First-principles data

compound & space group & system & method & remark & result \\
\hline
m-ZrO$_2$ (001) slab in vacuum (P21/c, 6 cation layers) & - & uncapped, biaxial strain: +1.5% & HSE06 on r²SCAN+rVV10 geometries & this method missed its lab check; the k-mesh can miss a band edge & ionisation energy (from the bulk band edge, mean of both faces) 8.20 eV \\
H$_{12}$Si$_{108}$ model of a-Si:H with 10% H & - & reaction Si-Si + H2 → Si-H + H-Si of one molecule with one Si-Si bond, lowest located in a site search for this bond type & PBE0-D3(BJ) on r²SCAN+rVV10 geometries & the same calculation in r2SCAN+rVV10 missed its lab check on reaction energies; a learned potential made the glass; some cells of the glass have a lower form & reaction energy (from the free gas and the empty glass, negative if favourable) -1.42 eV \\
borophosphosilicate glass with three B and two P to 14 Si (modelled as Si28B6P4O75) & - & one CH4 molecule, at one cell's lowest site, centred 2.93 Å from the nearest atom of the undisturbed glass, closest contact H to O 2.55 Å & rev-vdW-DF2 on r²SCAN+rVV10 geometries & not checked against measurements; the glass is a bond-switching model & solution energy (from the free gas, negative if bound) -0.23 eV \\
charge-compensated Y/Ce co-doped polar orthorhombic Hf$_{0.5}$Zr$_{0.5}$O$_2$ (Pca2_1) with Y on 12.5% and Ce on 6.25% of cation sites and vacancies on 3.12% of O sites & - & unstressed, disorder represented by a single Hf$_{13}$Zr$_{13}$Y$_4$Ce$_2$O$_{62}$ quasirandom cell & r2SCAN & not checked against measurements; the polar phase is strongly distorted; a more distorted form of the stress-free polar phase is lower & Hill bulk modulus 204 GPa; Hill shear modulus 87 GPa \\
rock-salt MgO with 2 Be for Mg in 16 formula units & - & one quasi-random cell, (111) film clamped to the lattice of TiN, space group P1, pseudocubic axes a ≤ b ≤ c, single domain at 0 K and fixed strain & PBEsol & not checked against measurements; r2SCAN+rVV10 misses the rise in permittivity seen in real (Be,Mg)O films & permittivity between fields of ±1 MV/cm (normal to the film) 10.2; polarization induced by 1 MV/cm (normal to the film) 0.81 μC/cm²; energy density stored at 1 MV/cm (normal to the film) 0.41 J/cm³ \\
SiH2N(CH3)2 adsorbed on Mo(110) & - & - & optB88-vdW//rev-vdW-DF2 & the same calculation in rev-vdW-DF2 missed its lab check & formation energy (against CH4(g), NH3(g), SiH4(g) and H2(g)) -0.94 eV \\
Ga-P bond-breaking step in wet etching of GaP (modeled by the Ga(OH)$_2$(H$_2$O)-PH$_2$ cluster) by liquid water & - & hydrolyzed in pure water, 3 more waters included explicitly & DLPNO-CCSD(T)/CBS//B3LYP-D4 plus ωB97M-V/SMD solvation & this method missed its lab check; includes the metal's uptake of water; the metal may hold too few waters & Gibbs energy of the reactant complex relative to the separated reactants (25 °C) -0.8 kJ/mol; Gibbs energy of the first transition state relative to the separated reactants (H transfer, 25 °C) 72.2 kJ/mol; Gibbs energy of the intermediate relative to the separated reactants (with the bond whole and no new group other than water on the metal, 25 °C) 16.2 kJ/mol; Gibbs energy of the product complex relative to the separated reactants (25 °C) -3.9 kJ/mol \\
Co & Fm-3m & free-standing 0.49 nm thick (110) film, 4 atomic layers & PBEsol & - & relaxed interlayer spacing (layers 1 and 2 from the top) 1.043 Å; relaxed interlayer spacing (layers 2 and 3 from the top) 1.327 Å; relaxed interlayer spacing (layers 3 and 4 from the top) 1.043 Å \\
Y/F co-substituted tetragonal ZrO$_2$ of space group P42/nmc, with Y on 6.25% of cation sites and F on 3.12% of anion sites & - & unstressed, disorder represented by a single Zr$_{30}$Y$_2$O$_{62}$F$_2$ quasirandom cell & r2SCAN & not checked against measurements & shortest edge of the pseudocubic cell 5.114 Å; middle edge of the pseudocubic cell 5.116 Å; longest edge of the pseudocubic cell 5.242 Å \\
amorphous InGaZnO$_4$ cooled from the melt at 270 K/ps & - & O atom (bonded to 2 In and 2 Zn; 3.65 Å from the defect) at interstitial H (charge +1; as a hydroxyl; nearest metals Ga at 2.5 Å, In at 2.7 Å, Zn at 3.0 Å, In at 3.2 Å and Ga at 3.6 Å) & r2SCAN & such values missed their lab check; a learned potential made the glass; the sign means little, as η is near 1 & quadrupole coupling C_Q of ¹⁷O 1.84 MHz; field-gradient asymmetry η 0.98 \\
V_O in Pt(111)/a-ZrO$_2$/Pt(111) & - & in a-ZrO$_2$, 3.9 Å from the outermost atomic plane of the electrode at interface 1, coordinated by 3 Zr, 9.9×10¹³ cm⁻² & LAK & one site in one model; includes another atom's leaving its site; run without spin & number of Bader electrons that the electrode gains from the defect 0.83 \\
amorphous SiO2 on β-Ga2O3(010) & - & Ga atom (bonded to 4 O at 1.76 to 1.94 Å; at the interface) in a stack & PBEsol ΔSCF on HSE06 geometries & atoms' shifts narrowly missed their lab check; one small model of the interface & core-level Ga 2p binding-energy shift (relative to the mean line inside the β-Ga2O3) 0.66 eV; initial-state part of the Ga 2p shift (relative to the mean line inside the β-Ga2O3) 0.48 eV; final-state (screening) part of the Ga 2p shift (relative to the mean line inside the β-Ga2O3) 0.18 eV \\
amorphous In-Ga-Zn oxide (In:Ga:Zn = 2:2:1) & - & O atom (bonded to 2 In, 1 Ga and 1 Zn at 1.83 to 2.44 Å), defect-free, quenched sample 1 & HSE06 on r²SCAN geometries & such values missed their lab check; a learned potential made the glass & quadrupole coupling C_Q of ¹⁷O 3.07 MHz \\
the gas-phase dissociative electron attachment e⁻ + SOF → SO⁻ + F & - & - & r²SCAN-D4//ωB97X-D3(BJ) & not checked against measurements & thermochemical threshold energy at 0 K 2.69 eV \\
Ruddlesden–Popper Sr$_3$Sn$_2$O$_7$ & Cmc2$_1$ & - & LDA & not checked against measurements & static permittivity (at 0 K) 15 \\
zinc-blende InP & F$\bar{4}$3m & Cl$_{P}$ defect, [defect] = 1×10²⁰ cm⁻³, q = +2, ignoring scattering from mobile carriers & HSE06 (partly with r²SCAN force constants) + T-matrix and Boltzmann transport & the same calculation in r2SCAN missed its lab check on dopants that give free carriers & mean phonon-defect scattering rate from the mass change alone (0.5 THz) 6.8e-05 ns⁻¹; mean phonon-defect scattering rate from the mass change alone (1 THz) 0.0014 ns⁻¹; mean phonon-defect scattering rate from the mass change alone (1.5 THz) 0.011 ns⁻¹; mean phonon-defect scattering rate from the mass change alone (2 THz) 0.061 ns⁻¹; mean phonon-defect scattering rate from the mass change alone (3 THz) 0.040 ns⁻¹ \\